crystal & space group & case & functional & result & experimental value \\
\hline
ZnMgFeH$_6$ & F-43m & - & GGA-PBEsol & compression modulus 96 GPa & - \\
MgCuP & Pnma & - & GGA-PBE & longest Cu bond length in the first coordination shell 2.477 Å & - \\
Al & Im-3m & - & rev-vdW-DF2 & computed band-gap energy 0.00 eV & Al (Fm-3m): band gap = 0 eV (a metal, no gap) \\
GaGeSbSe$_4$ & I-4m2 & at 6 GPa & LDA & volumetric strain -7.582 % & - \\